DFT results

According to hybrid DFT (HSE06), Au₂AcNaP₂ (P3̄m1) has a calculated band gap of 0.00 eV.

According to r2SCAN+U, MnFe₂Ti₃P₆O₂₄ (P1) has a mean electron mass of 44.00 m_e.

According to DFT (r2SCAN), NiCoLa₂Si₄ (Amm2) has an electrons per atom (filled shells, La 5d) of 2.4, a band centre from the Fermi level (filled shells, La 5d) of -2.78 eV, an electrons per atom (filled shells, La 4f) of 0.2, a band centre from the Fermi level (filled shells, La 4f) of -1.90 eV, an electrons per atom (filled shells, Co 3d) of 8.0 and a band centre from the Fermi level (filled shells, Co 3d) of -1.62 eV.

At the DFT (r2SCAN) level, ScLa₃O₆ (Cmc2₁) shows a bulk over shear modulus of 2.52, a longitudinal sound speed of 5.61 km/s, a transverse sound speed of 2.86 km/s, a mean sound speed of 3.20 km/s, a Debye temperature of 376 K and a minimum lattice thermal conductivity of 0.98 W/(m K).

According to hybrid DFT (HSE06), Cu3SiO4 (I-42m) has an electron mass in the lightest direction of 1.8 m_e, an electron mass in the heaviest direction of 7.8 m_e, an electron density of states mass of 2.6 m_e, an effective density of conduction states at 300 K of 1.1e+20 per cm³, a hole mass of 6.6 m_e and a hole mass in the lightest direction of 5.7 m_e.

At the DFT (r2SCAN) level, Al₉PdSr (P6₃/mmc) shows a plasma frequency of 4.22 eV, a rms Fermi velocity of 6.92 ×10⁵ m/s, a resistivity times mean free path of 19.9 ×10⁻¹⁶ Ω m², a lowest plasma frequency of 3.89 eV, a highest plasma frequency of 4.37 eV and a resistivity times mean free path along best axis of 18.4 ×10⁻¹⁶ Ω m².

At the DFT (r2SCAN) level, TaNb15 (Cmmm) shows a colour CIELAB (L*) of 78, a colour CIELAB (a*) of 2, a colour CIELAB (b*) of -3 and a colour CIELAB (C*) of 4.

According to r2SCAN+rVV10, C₄H₆N₁₀ (P2₁/c) has a mean Bader basin volume (C) of 4.9 Å³, a mean Bader basin volume (H) of 2.8 Å³ and a mean Bader basin volume (N) of 13.9 Å³.

At the DFT (r2SCAN) level, Sc2FeGeC (P4/mmm) shows an electrons per atom (filled shells, Ge 4p) of 3.3, a band centre from the Fermi level (filled shells, Ge 4p) of -2.65 eV, an electrons per atom (filled shells, C 2p) of 3.6 and a band centre from the Fermi level (filled shells, C 2p) of -3.61 eV.

According to DFT (r2SCAN), GaNi₂Y₆ (Immm) has a colour CIELAB (L*) of 78, a colour CIELAB (a*) of 2, a colour CIELAB (b*) of 4 and a colour CIELAB (C*) of 4.

At the DFT (r2SCAN) level, GaCo₂Nb₂Sb (I4̄2d) shows a shear modulus of 94.7 GPa, a Young's modulus of 241 GPa, a Poisson ratio of 0.27, a density of 8.38 g/cm³, a hydrostatic bulk modulus of 177 GPa and a universal anisotropy index of 0.06.

At the r2SCAN+rVV10 level, AuTa2S6 (C2/m) shows an elastic constant (C46) of -2.7 GPa.

According to r2SCAN+rVV10, NbHfSe₄ (P2/m) has a states at Fermi level with spin-orbit coupling of 0.39 per eV per atom.

According to DFT (r2SCAN), IrNi₂Ta (Cmcm) has a mean Bader charge (Ta) of 1.56 e, a mean Bader charge (Ni) of -0.23 e and a mean Bader charge (Ir) of -1.11 e.

At the r2SCAN+rVV10 level, CaC₈O₄F₄·4H₂O (P2₁/m) shows an energy above hull of 215 meV/atom, a cohesive energy of 4.92 eV/atom and a density of 2.18 g/cm³.

At the r2SCAN+rVV10 level, C₈H₁₄N₂O₇ (P1̄) shows a distance to the next valence band of 0.24 eV.

At the r2SCAN+rVV10 level, SiH₄Se (Amm2) shows an energy of formation of -0.12 eV/atom.

According to DFT (r2SCAN), NbTa₂B₆ (P6/mmm) has an energy of formation of -0.71 eV/atom.

According to DFT (r2SCAN), Ta₂MgO₆ (Pmn2₁) has a distance to the next valence band of 0.00 eV.

At the hybrid DFT (HSE06) level, GaSO₄F (C2/c) shows a calculated least direct gap of 6.25 eV and a calculated band gap with spin-orbit coupling of 6.25 eV.

At the DFT (r2SCAN) level, BiAgPtPd (F4̄3m) shows a volume of 18.3 Å³/atom.

According to r2SCAN+rVV10, C₆H₅N₃OS (P2₁) has a mean Bader charge (C) of 0.61 e, a mean Bader charge (H) of 0.12 e, a mean Bader charge (O) of -1.20 e, a mean Bader charge (N) of -1.31 e and a mean Bader charge (S) of 0.87 e.

According to hybrid DFT (HSE06), RuBiY₂O₈ (Cmmm) has a sizes of the largest moments within atomic spheres (Ru) of 0.59 μB.

According to r2SCAN+U+rVV10, VBr₂ (P3̄m1) has a net moment of 0.00 μB/atom.